Calculated properties

| Crystal | Symmetry | System | Method | Result |
|---|---|---|---|---|
| rhombohedral CsNbCl<sub>6</sub> | R-3 | external pressure of 4 GPa | DD-PBE0+SOC | calculated energy band gap 4.00 eV |
| tetragonal Ti<sub>5</sub>SnIn<sub>2</sub>O<sub>2</sub> | I4/mmm | - | r2SCAN+D3(BJ) | calculated energy band gap 0.00 eV |
| tetragonal Zn<sub>2</sub>Pb<sub>3</sub>Te<sub>5</sub> | I-4m2 | - | MGGAC | electron effective mass 1.14 m_0 |
| orthorhombic Ca<sub>4</sub>TeSeF<sub>4</sub> | Cmmm | - | DFT (r2SCAN) | E<sub>f</sub> -3.33 eV atom⁻¹ |